{"formula": "HfSnSi2O7", "sg": "C2", "case": "Hf-on-Sn antisite, in the growth that favours it most", "xc": "r2SCAN with HSE06 band edges", "remark": "further charges may be stable", "charge-state +2 formation energy (EF at the VB maximum) [eV]": -2.08, "charge-state +1 formation energy (EF at the VB maximum) [eV]": 0.97, "charge-state 0 formation energy (EF at the VB maximum) [eV]": 3.99}
{"formula": "CsFeMo2O8", "sg": "P-3", "xc": "r2SCAN+SOC", "mL(Fe) with the spin axis along [−0.09 −0.10 1] [μ_B]": 0.011, "mL(Fe) with the spin axis along [1 −0.08 0.01] [μ_B]": 0.011}
{"formula": "La2Ti2O5S2", "sg": "I4/mmm", "xc": "HSE06+SOC", "intrinsic a-axis thermopower at 900 K [μV K⁻¹]": -136}
{"formula": "ZnAu2F8", "sg": "P4/mcc", "case": "197Au Mössbauer spectrum", "xc": "DFT (r2SCAN)", "quadrupolar splitting for Au [mm/s]": -2.54, "Vzz(Au) [×10²¹ V/m²]": -23.8, "EFG asymmetry (Au)": 0.15}
{"formula": "SrTc2O8", "sg": "R-3", "case": "at 300 K", "xc": "DFT (r2SCAN)", "median heat-carrier lifetime [ps]": 3.7}
{"formula": "AgTeSeO6", "sg": "C2/c", "xc": "DFT (r2SCAN)", "Vzz(Ag) [×10²¹ V/m²]": 5.43, "EFG asymmetry (Ag)": 0.51, "Vzz(Te) [×10²¹ V/m²]": -9.60, "EFG asymmetry (Te)": 0.42, "Vzz(Se) [×10²¹ V/m²]": -7.74, "EFG asymmetry (Se)": 0.16}
{"formula": "Y4Pd2O", "sg": "I4/mmm", "xc": "DFT (r2SCAN)", "net magnetic moment μ [μB per atom]": 0.0}
{"formula": "Ca6Sb2AsP", "sg": "P21/c", "case": "La on Ca's site, site 4e at 0.14 0.19 0.44, in the growth that favours it most", "xc": "r2SCAN+rVV10 with HSE06 band edges", "remark": "further charges may be stable", "charge-state -1 formation energy (EF at the VB maximum) [eV]": 3.02}
{"formula": "ZnSiSb2", "sg": "I-42d", "case": "P at the Si position", "xc": "DD-RSH-CAM", "transition level ε(1+/0) measured from the VBM [eV]": 0.70, "transition level ε(1+/0) measured down from the CBM [eV]": 0.39, "transition level ε(0/1-) measured from the VBM [eV]": 0.81, "transition level ε(0/1-) measured down from the CBM [eV]": 0.28}
{"formula": "Mo3Ga(100) (Pm-3n) deposited on Bi2Se3O10(100) (C2/c)", "xc": "r2SCAN+rVV10 with HSE06 band edges", "remark": "this method failed a lab check: a barrier's change between two metals on one substrate", "Schottky barrier Φn [eV]": 1.37}
{"formula": "Rh(110)/monolayer HfS2", "xc": "r2SCAN+rVV10", "remark": "the sheet didn't stay whole", "sheet-induced vacuum level shift [eV]": 0.531}
{"formula": "Ba5Sn2Bi", "sg": "I4/mcm", "xc": "DFT (r2SCAN)", "net magnetic moment μ [μB per atom]": 0.0}
{"formula": "BaPtPb3", "sg": "I4mm", "xc": "DFT (r2SCAN)", "Vzz(Pt) [×10²¹ V/m²]": -2.90, "EFG asymmetry (Pt)": 0.00}
{"formula": "Sr6Al7O16F", "sg": "I-42d", "case": "Fe at the Al position, site 16e at 0.02 0.73 0.39, in the growth that favours it most", "xc": "r2SCAN with HSE06 band edges", "defect formation enthalpy with the Fermi energy at midgap [eV]": 0.55}
{"formula": "GaAl2P3", "sg": "Cc", "case": "Al vacancy, site 4a at 0.5 0.08 0.5", "xc": "r2SCAN with HSE06 band edges", "remark": "further charges may be stable", "transition level ε(3+/1+) measured from the VBM [eV]": 0.49, "transition level ε(3+/1+) measured down from the CBM [eV]": 1.80, "transition level ε(1+/1-) measured from the VBM [eV]": 1.11, "transition level ε(1+/1-) measured down from the CBM [eV]": 1.18, "transition level ε(1-/2-) measured from the VBM [eV]": 1.38, "transition level ε(1-/2-) measured down from the CBM [eV]": 0.91}
{"formula": "TiNb3O6", "sg": "R-3", "case": "Cl at the O position, site 18f at 0.08 0.24 0.17", "xc": "DD-RSH-CAM", "remark": "further charges may be stable", "transition level ε(1+/0) measured from the VBM [eV]": 0.99, "transition level ε(1+/0) measured down from the CBM [eV]": 0.52}